r²SCAN run on tetragonal Au5Cs8At in I-4 finished: number of electrons in occupied 5p states per Cs atom = 6.0, band center ε_5p − EF of occupied Cs states = -10.90 eV, number of electrons in occupied 5d states per Au atom = 10, band center ε_5d − EF of occupied Au states = -4.27 eV, number of electrons in occupied 6p states per At atom = 5.7, band center ε_6p − EF of occupied At states = -4.34 eV
r2SCAN+U+rVV10 run on monoclinic CoCu2Br5 in Cm finished: principal EFG component Vzz at the Cu site = -5.44 ×10²¹ V/m², Cu quadrupolar asymmetry parameter ηQ = 0.54, magnitude of CQ(Cu) = 28.9 MHz, Cu NQR frequency ν_NQR (highest line) = 15.1 MHz, principal EFG component Vzz at the Co site = 1.04 ×10²¹ V/m², Co quadrupolar asymmetry parameter ηQ = 0.20
r²SCAN run on skutterudite Ru4SrSb12 finished: volume per atom = 24 A^3/atom
r²SCAN run on monoclinic Ag5SF2 in Cm (remark: metallic, and in good metals electrons carry most of the heat) finished: bulk-to-shear modulus ratio = 5.13, P-wave velocity VP = 3.45 km s⁻¹, vt = 1.36 km s⁻¹, mean sound speed = 1.54 km s⁻¹, Debye temperature θD = 180 K, κ_min = 0.53 W/m·K
r²SCAN run on ScCrRu2C in P4/mmm finished: ε′(633 nm) = 2.0, imaginary relative permittivity (2nk) at 633 nm = 27
r²SCAN run on orthorhombic Sn3Rh in Cmce finished: density of states at the Fermi energy including spin-orbit interaction = 0.29 per eV per atom
r²SCAN run on orthorhombic KBe2B3O7 in Pmn21 finished: ρ_calc = 2.30 g/cc
HSE06 run on triclinic VCaO3 in P-1 finished: theoretical band-gap energy = 1.6 eV
r2SCAN+rVV10 run on orthorhombic K2TeCl5 in Cmcm finished: band center ε_3p − EF of occupied Cl states = -3.78 eV
r²SCAN run on monoclinic PdCePbS3 in P21/m finished: net magnetization = 0.0 Bohr magnetons per atom
r2SCAN+rVV10 run on tetragonal InRb4Br5 in I4 finished: bromine 4p band centre (filled states only, valence band top at zero) = -2.01 eV
r²SCAN run on D023-VAl3 in I4/mmm finished: reflectivity (450 nm) = 52 %, reflectivity (550 nm) = 53 %, reflectivity (633 nm) = 53 %, reflectivity (650 nm) = 52 %
r²SCAN run on BaPd4In2Sn in R-3m finished: formation energy per atom = -0.6 eV per atom
r²SCAN run on tetragonal RuKCs2OF5 in I4mm, 99Ru Mössbauer spectrum finished: Ru isomer shift δ (vs. Ru metal) = -0.45 mm/s, Ru quadrupole coupling constant = 0.46 mm/s, principal EFG component Vzz at the Ru site = 5.91 ×10²¹ V/m², Ru quadrupolar asymmetry parameter ηQ = 0.00
r²SCAN run on tetragonal Au5GeBi in P4/mmm finished: PDOS(EF) of gold 5d orbitals per eV per atom of Au = 0.13, PDOS(EF) of germanium 4s orbitals per eV per atom of Ge = 0.090, PDOS(EF) of germanium 4p orbitals per eV per atom of Ge = 0.66, PDOS(EF) of bismuth 6s orbitals per eV per atom of Bi = 0.024, PDOS(EF) of bismuth 6p orbitals per eV per atom of Bi = 0.77
r2SCAN+rVV10 run on Ba4As2Te in I41/amd finished: formation energy per atom = -1.5 eV per atom
r²SCAN run on CaAuGaAl2 in I4mm finished: avg. Bader charge (Ca) = 1.42 e, avg. Bader charge (Au) = -2.54 e, avg. Bader charge (Ga) = -1.67 e, avg. Bader charge (Al) = 1.39 e
r²SCAN run on tetragonal ScSmGe in I4/mmm finished: PDOS(EF) of samarium 5d orbitals per eV per atom of Sm = 0.46, PDOS(EF) of scandium 3d orbitals per eV per atom of Sc = 0.82, PDOS(EF) of germanium 4s orbitals per eV per atom of Ge = 0.005, PDOS(EF) of germanium 4p orbitals per eV per atom of Ge = 0.11
r²SCAN run on tetragonal SnAu4Sr5 in P4/mmm finished: luminous transmittance T_lum for a 10 nm thin film = 57 %, hyperbolic bandwidth = 0.00 eV, avg. Im ε_inter for λ from 800 to 2500 nm = 19
r2SCAN+U run on triclinic Mn2P3O11 in P-1 finished: shear modulus = 48.3 GPa, tensile modulus = 121 GPa, Poisson ratio (ν) = 0.25, ρ_calc = 3.29 g/cc, modulus of hydrostatic compression = 77.4 GPa, universal elastic anisotropy (AU) = 0.69
r²SCAN run on orthorhombic Zn3PdCa4 in Pmm2 finished: PDOS(EF) of calcium 3d orbitals per eV per atom of Ca = 0.62, PDOS(EF) of palladium 4d orbitals per eV per atom of Pd = 0.11, PDOS(EF) of zinc 3d orbitals per eV per atom of Zn = 0.006
r²SCAN run on Bi2CuF11 in P-1 finished: Cu magnetic moment = 0.96 μB
r²SCAN run on YNi2In4 in Pnma finished: closest Ni–In contact distance = 2.60 Å, closest Y–In contact distance = 3.12 Å
r2SCAN+rVV10 run on AuCl6F2 in P-1 finished: formation energy per atom = -0.5 eV per atom